Simulation summary

the reaction CH2C(O)CHCHCH* → CH2C(O)CHCCH* + H* on Mo(110) / harmonic transition-state theory on optB88-vdW//rev-vdW-DF2 (remark: the same calculation in rev-vdW-DF2 missed its lab check on barriers) / log10 of the forward rate constant in s⁻¹ at 200 °C 7.6 / log10 of the forward rate constant in s⁻¹ at 300 °C 8.6 / log10 of the forward rate constant in s⁻¹ at 400 °C 9.3 / log10 of the reverse reaction rate per site in s⁻¹ at unit coverages and 300 °C 3.9
formation of Ir(CH$_{3}$C(O)CC(CH$_{3}$)O)(acac)2* + OH* from Ir(acac)3* + O* over Ir(111), acac: acetylacetonate / harmonic transition-state theory on r2SCAN+rVV10//rev-vdW-DF2 (remark: the same calculation in rev-vdW-DF2 missed its lab check on barriers; the barrier may be far too high, as the path may not begin at the reactant's lowest pose) / 200 °C forward rate constant per site at unit coverages, log10(k/s⁻¹) -2.2 / 300 °C forward rate constant per site at unit coverages, log10(k/s⁻¹) 0.6 / 400 °C forward rate constant per site at unit coverages, log10(k/s⁻¹) 2.6 / log10 of the reverse reaction rate per site in s⁻¹ at unit coverages and 300 °C -7.0
the reaction Ti(CH3)* → Ti* + CH3* on Al-terminated γ-TiAl(110) / harmonic transition-state theory on rev-vdW-DF2 (remark: this method missed its lab check on barriers) / log10 of the forward rate constant in s⁻¹ at 200 °C 2.7 / log10 of the forward rate constant in s⁻¹ at 300 °C 4.6 / log10 of the forward rate constant in s⁻¹ at 400 °C 5.9 / log10 of the reverse reaction rate per site in s⁻¹ at unit coverages and 300 °C 9.8
splitting of surface-bound Mo(NH$_{3}$)(CO)$_{2}$ into surface-bound Mo(NH$_{2}$)(CO)$_{2}$ and one hydrogen adatom on the (001) face of beta-Mo$_{2}$N terminated by molybdenum and nitrogen / harmonic transition-state theory on r2SCAN+rVV10//rev-vdW-DF2 (remark: the same calculation in rev-vdW-DF2 missed its lab check on barriers; the surface itself rearranges) / log10 of the forward rate constant in s⁻¹ at 200 °C 1.1 / log10 of the forward rate constant in s⁻¹ at 300 °C 2.8 / log10 of the forward rate constant in s⁻¹ at 400 °C 4.1 / log10 of the reverse reaction rate per site in s⁻¹ at unit coverages and 300 °C -2.6
the reaction CC(C)CHCHCC* → CCHCHC(C)C* + C* on Ru(10-15) / harmonic transition-state theory on RPBE//rev-vdW-DF2 / log10 of the forward rate constant in s⁻¹ at 200 °C -2.2 / log10 of the forward rate constant in s⁻¹ at 300 °C 0.5 / log10 of the forward rate constant in s⁻¹ at 400 °C 2.4 / log10 of the reverse reaction rate per site in s⁻¹ at unit coverages and 300 °C 2.6
surface step RuH$_{2}$(PF$_{3}$)$_{4}$(ads) → RuH$_{2}$(PF$_{3}$)$_{3}$(ads) + PF$_{3}$(ads) on CsCl-structured RuSi(110) with mixed Ru/Si termination / harmonic transition-state theory on RPBE//rev-vdW-DF2 (remark: the reactant is unbound in this method, so this means little) / log10 of the forward rate constant in s⁻¹ at 200 °C 10.4 / log10 of the forward rate constant in s⁻¹ at 300 °C 10.9 / log10 of the forward rate constant in s⁻¹ at 400 °C 11.2
Ta(CH$_{3}$)$_{3}$* → Ta(CH$_{3}$)$_{2}$* + CH$_{3}$* on the N-terminated ε-TaN(10-11) surface / harmonic transition-state theory on optB88-vdW//rev-vdW-DF2 (remark: the same calculation in rev-vdW-DF2 missed its lab check on barriers) / log10 of the forward rate constant in s⁻¹ at 200 °C 10.0 / log10 of the forward rate constant in s⁻¹ at 300 °C 10.5 / log10 of the forward rate constant in s⁻¹ at 400 °C 10.8 / log10 of the reverse reaction rate per site in s⁻¹ at unit coverages and 300 °C 6.3
reaction Ni(Cp)* + O* → Ni* + cyclo[CH(O)CHCHCHCH]* on Ni(111) / harmonic transition-state theory on optB88-vdW//rev-vdW-DF2 (remark: the same calculation in rev-vdW-DF2 missed its lab check on barriers; the path may rise further; only an estimate, as no saddle converged) / 200 °C forward rate constant per site at unit coverages, log10(k/s⁻¹) -4.8 / 300 °C forward rate constant per site at unit coverages, log10(k/s⁻¹) -2.0 / 400 °C forward rate constant per site at unit coverages, log10(k/s⁻¹) 0.0 / log10 of the reverse reaction rate per site in s⁻¹ at unit coverages and 300 °C 10.1
N$_{2}$H$_{4}$* → 2 NH$_{2}$* on CH$_{2}$CHCH$_{2}$-precovered Rh(111) (3.0 CH$_{2}$CHCH$_{2}$/nm²), 1.01 nm² surface supercell / harmonic transition-state theory on rev-vdW-DF2 (remark: this method missed its lab check on clean surfaces' barriers) / log10 of the forward rate constant in s⁻¹ at 200 °C 9.6 / log10 of the forward rate constant in s⁻¹ at 300 °C 10.0 / log10 of the forward rate constant in s⁻¹ at 400 °C 10.4 / log10 of the reverse reaction rate per site in s⁻¹ at unit coverages and 300 °C -2.3
reaction chd* → cyclo[CH2CHCHCHCHCH]* + H* on Si-terminated C54-TiSi2(111), chd: 1,3-cyclohexadiene / harmonic transition-state theory on rev-vdW-DF2 (remark: this method missed its lab check on barriers) / log10 of the forward rate constant in s⁻¹ at 200 °C 7.3 / log10 of the forward rate constant in s⁻¹ at 300 °C 8.4 / log10 of the forward rate constant in s⁻¹ at 400 °C 9.2 / log10 of the reverse reaction rate per site in s⁻¹ at unit coverages and 300 °C 8.2 / log10 of the reaction probability per gas-surface collision at 300 °C -2.9
the reaction cyclo[CH2CH2CHCHCH]* → CpH* + H* on Pt(111) / harmonic transition-state theory on r2SCAN+rVV10//rev-vdW-DF2 (remark: the same calculation in rev-vdW-DF2 missed its lab check on barriers) / log10 of the forward rate constant in s⁻¹ at 200 °C 7.3 / log10 of the forward rate constant in s⁻¹ at 300 °C 8.3 / log10 of the forward rate constant in s⁻¹ at 400 °C 9.0 / log10 of the reverse reaction rate per site in s⁻¹ at unit coverages and 300 °C 4.1
the reaction CoH(PF3)3* → Co(PF3)3* + H* on Co/Si-terminated CoSi(100) / harmonic transition-state theory on RPBE//rev-vdW-DF2 / log10 of the forward rate constant in s⁻¹ at 200 °C 9.8 / log10 of the forward rate constant in s⁻¹ at 300 °C 10.4 / log10 of the forward rate constant in s⁻¹ at 400 °C 10.8 / log10 of the reverse reaction rate per site in s⁻¹ at unit coverages and 300 °C 12.0
the reaction HCN* → CH* + N* on Si-terminated IrSi(011) (axes b < a < c) / harmonic transition-state theory on r2SCAN+rVV10//rev-vdW-DF2 (remark: the same calculation in rev-vdW-DF2 missed its lab check on barriers; a much lower path may exist) / log10 of the forward rate constant in s⁻¹ at 200 °C -13.1 / log10 of the forward rate constant in s⁻¹ at 300 °C -8.6 / log10 of the forward rate constant in s⁻¹ at 400 °C -5.4 / log10 of the reverse reaction rate per site in s⁻¹ at unit coverages and 300 °C 5.8 / log10 of the reaction probability per gas-surface collision at 300 °C -12.3
step in which adsorbed CH$_{3}$CH$_{2}$CO and adsorbed O react to give adsorbed CH$_{3}$CHCO and adsorbed OH on Co(0001) / harmonic transition-state theory on rev-vdW-DF2 (remark: this method missed its lab check on barriers) / 200 °C forward rate constant per site at unit coverages, log10(k/s⁻¹) 1.9 / 300 °C forward rate constant per site at unit coverages, log10(k/s⁻¹) 3.8 / 400 °C forward rate constant per site at unit coverages, log10(k/s⁻¹) 5.2 / log10 of the reverse reaction rate per site in s⁻¹ at unit coverages and 300 °C 6.3
reaction CH3O* → CH3* + O* on Si-terminated ZrSi2(021) (axes c < a < b) / harmonic transition-state theory on r2SCAN+rVV10//rev-vdW-DF2 (remark: the same calculation in rev-vdW-DF2 missed its lab check on barriers) / log10 of the forward rate constant in s⁻¹ at 200 °C -5.0 / log10 of the forward rate constant in s⁻¹ at 300 °C -1.8 / log10 of the forward rate constant in s⁻¹ at 400 °C 0.5 / log10 of the reverse reaction rate per site in s⁻¹ at unit coverages and 300 °C -14.4
reaction SiC* → C* + Si* on Si-terminated NbSi2(10-12) / harmonic transition-state theory on RPBE//rev-vdW-DF2 / log10 of the forward rate constant in s⁻¹ at 200 °C -0.3 / log10 of the forward rate constant in s⁻¹ at 300 °C 2.1 / log10 of the forward rate constant in s⁻¹ at 400 °C 3.7 / log10 of the reverse reaction rate per site in s⁻¹ at unit coverages and 300 °C 9.2
Ti(NH$_{2}$)Cl(ads) → Ti(NH$_{2}$)(ads) + Cl(ads) on TiN(100) with mixed N/Ti termination / harmonic transition-state theory on RPBE//rev-vdW-DF2 / log10 of the forward rate constant in s⁻¹ at 200 °C -4.1 / log10 of the forward rate constant in s⁻¹ at 300 °C -1.2 / log10 of the forward rate constant in s⁻¹ at 400 °C 0.9 / log10 of the reverse reaction rate per site in s⁻¹ at unit coverages and 300 °C 11.4
AlFI$_{2}$(ads) → AlI$_{2}$(ads) + F(ads) on NiAl(110) with mixed Al/Ni termination / harmonic transition-state theory on r2SCAN+rVV10//rev-vdW-DF2 (remark: the same calculation in rev-vdW-DF2 missed its lab check on barriers; a bond is so stretched that an adsorbate may be little more than its pieces) / log10 of the forward rate constant in s⁻¹ at 200 °C 1.7 / log10 of the forward rate constant in s⁻¹ at 300 °C 3.7 / log10 of the forward rate constant in s⁻¹ at 400 °C 5.1
the reaction SiCl2CH3* → CH3* + SiCl2* on Cu(111) / harmonic transition-state theory on rev-vdW-DF2 (remark: this method missed its lab check on barriers) / log10 of the forward rate constant in s⁻¹ at 200 °C -0.7 / log10 of the forward rate constant in s⁻¹ at 300 °C 1.6 / log10 of the forward rate constant in s⁻¹ at 400 °C 3.2 / log10 of the reverse reaction rate per site in s⁻¹ at unit coverages and 300 °C 9.2
elementary step Al(C$_{2}$H$_{5}$)$_{3}$F* + RhF$_{5}$* → Al(C$_{2}$H$_{5}$)$_{2}$F* + Rh(C$_{2}$H$_{5}$)F$_{5}$* on Al/Rh-terminated RhAl(110) / harmonic transition-state theory on rev-vdW-DF2 (remark: this method missed its lab check on barriers; a bond is so stretched that an adsorbate may be little more than its pieces; the barrier may be far too high, as the path may not begin at the reactant's lowest pose; the path may not begin at the reactant's pose; only an estimate, as no saddle converged; a reactant or product has no intact minimum) / 200 °C forward rate constant per site at unit coverages, log10(k/s⁻¹) -8.2 / 300 °C forward rate constant per site at unit coverages, log10(k/s⁻¹) -4.5 / 400 °C forward rate constant per site at unit coverages, log10(k/s⁻¹) -1.8
the reaction Al(CH3CH(CH2)CH3)3Cl* + RuCl(CO)3* → Al(CH3CH(CH2)CH3)2Cl* + Ru(CH3CH(CH2)CH3)Cl(CO)3* on Al-terminated RuAl(100) / harmonic transition-state theory on r2SCAN+rVV10//rev-vdW-DF2 (remark: the same calculation in rev-vdW-DF2 missed its lab check on barriers; a much lower path may exist) / 200 °C forward rate constant per site at unit coverages, log10(k/s⁻¹) -9.0 / 300 °C forward rate constant per site at unit coverages, log10(k/s⁻¹) -5.2 / 400 °C forward rate constant per site at unit coverages, log10(k/s⁻¹) -2.5 / log10 of the reverse reaction rate per site in s⁻¹ at unit coverages and 300 °C -2.5
dissociation of CHOH* into COH* and H* on Si-terminated hexagonal MoSi$_{2}$(10-11) / harmonic transition-state theory on r2SCAN+rVV10//rev-vdW-DF2 (remark: the same calculation in rev-vdW-DF2 missed its lab check on barriers; the barrier may be too low, as DFT didn't follow the whole path) / log10 of the forward rate constant in s⁻¹ at 200 °C 5.6 / log10 of the forward rate constant in s⁻¹ at 300 °C 7.0 / log10 of the forward rate constant in s⁻¹ at 400 °C 7.9 / log10 of the reverse reaction rate per site in s⁻¹ at unit coverages and 300 °C 7.1
reaction WCp2* + O* → W(cyclo[CCHCHCHCH])(Cp)* + OH* on W(110) / harmonic transition-state theory on optB88-vdW//rev-vdW-DF2 (remark: the same calculation in rev-vdW-DF2 missed its lab check on barriers) / 200 °C forward rate constant per site at unit coverages, log10(k/s⁻¹) -4.3 / 300 °C forward rate constant per site at unit coverages, log10(k/s⁻¹) -1.4 / 400 °C forward rate constant per site at unit coverages, log10(k/s⁻¹) 0.6 / log10 of the reverse reaction rate per site in s⁻¹ at unit coverages and 300 °C 2.7
elementary step AlH(CH$_{3}$)$_{2}$Cl* + ScCl$_{2}$* → Al(CH$_{3}$)$_{2}$Cl* + ScHCl$_{2}$* on Al/Sc-terminated Al$_{3}$Sc(111) / harmonic transition-state theory on optB88-vdW//rev-vdW-DF2 (remark: the same calculation in rev-vdW-DF2 missed its lab check on barriers; the barrier may be too low, as DFT didn't follow the whole path; a lower minimum lies just before the saddle) / 200 °C forward rate constant per site at unit coverages, log10(k/s⁻¹) 13.0 / 300 °C forward rate constant per site at unit coverages, log10(k/s⁻¹) 13.1 / 400 °C forward rate constant per site at unit coverages, log10(k/s⁻¹) 13.1